formula, case, functional, remark, bond distance of the new Cl–Zn bond in the final state [Å]
fluorinated wurtzite ZnO (10-10) surface with an F coverage of 11.9 nm⁻², "ligand transfer F* + GaCl3 → Cl* + GaFCl2, which hands Cl to a top Zn atom (originally bonded to 4 F and 1 O), surface unit cell of 1.34 nm²", r2SCAN+rVV10, "a surface atom is also pulled from its site; other bonds change too; the product has a lower form; the surface is metastable, as it has a lower form", 2.22